Compound & System & Functional & Remark & E − E(P31c) [meV/atom] \\
\hline
β-silicon nitride & input structure in space group P63/m & PBE+D3 & doubtful: it includes the strain energy of another functional's geometry & -3.71 \\